Calculated properties

- MnScO3 [P21/c, monoclinic]: r²SCAN+U elastic constant (C46) 9.6 GPa
- Ba2CmRuO6 [Fm-3m]: HSE06 hybrid DFT theoretical band gap 1.49 eV
- HgIn2ThBr6 [P1, triclinic]: r²SCAN+rVV10 electrons per atom (filled shells, Th 5f) 0.6, band centre from the Fermi level (filled shells, Th 5f) -3.24 eV, electrons per atom (filled shells, Br 4p) 5.3, band centre from the Fermi level (filled shells, Br 4p) -3.68 eV
- RbMgSbS3 [P21/m, monoclinic]: r²SCAN+rVV10 electron density of states mass 1.4 m_e, effective density of conduction states at 300 K 4.2e+19 per cm³, distance to the next conduction band 0.62 eV, hole mass 2.1 m_e, hole density of states mass 6.7 m_e, effective density of valence states at 300 K 4.4e+20 per cm³
- KAg2InF6 [P21/c]: r2SCAN meta-GGA energy of formation -2.21 eV/atom
- Ba12IrAu6 [R-3, rhombohedral]: r2SCAN meta-GGA energy of formation -0.56 eV/atom
- KCrVBr6 [P-31c, trigonal]: HSE06 hybrid DFT theoretical least direct gap 1.82 eV
- RbTaMoO6 [Imma, orthorhombic]: r2SCAN meta-GGA mean Bader basin volume (Rb) 29.9 Å³, mean Bader basin volume (Ta) 8.9 Å³, mean Bader basin volume (Mo) 8.3 Å³, mean Bader basin volume (O) 15.1 Å³
- KHgI3·H2O [Pna21, orthorhombic]: r²SCAN+rVV10 bulk modulus 13 GPa
- Li3PuS3 [R-3, rhombohedral]: r2SCAN meta-GGA effective density of valence states at 300 K 9.2e+20 per cm³, distance to the next valence band of its spin 0.00 eV, distance to the valence top of the other spin 1.66 eV
- Ti4AlGeC2 [P-6m2, hexagonal]: r2SCAN meta-GGA plasma frequency 3.73 eV, rms Fermi velocity 4.47 ×10⁵ m/s, resistivity times mean free path 16.3 ×10⁻¹⁶ Ω m², lowest plasma frequency 2.91 eV, highest plasma frequency 4.08 eV, resistivity times mean free path along best axis 13.9 ×10⁻¹⁶ Ω m²
- BaNiSn [P21/c, monoclinic]: r2SCAN meta-GGA resistivity times mean free path along worst axis 76.1 ×10⁻¹⁶ Ω m²
- Sr2Ag4AuZn3 [P-4m2]: r2SCAN meta-GGA energy of formation -0.24 eV/atom
- MgRu2Ge2 [P4/mbm, tetragonal]: r2SCAN meta-GGA field gradient Vzz (Mg) 0.40 ×10²¹ V/m², field gradient's asymmetry (Mg) 0.00, quadrupole coupling size (Mg) 1.91 MHz, highest NQR line (Mg) 0.573 MHz, field gradient Vzz (Ru) 1.79 ×10²¹ V/m², field gradient's asymmetry (Ru) 0.76
- La4PdPt3 [Pmm2]: r2SCAN meta-GGA electrons per atom (filled shells, Pt 5d) 8.9, band centre from the Fermi level (filled shells, Pt 5d) -3.41 eV
- Mg3Cu2Ga4 [C2/m, monoclinic]: r2SCAN meta-GGA elastic constant (C11) 103 GPa, elastic constant (C12) 54.8 GPa, elastic constant (C13) 63.5 GPa, elastic constant (C22) 142 GPa, elastic constant (C23) 55.4 GPa, elastic constant (C33) 79.3 GPa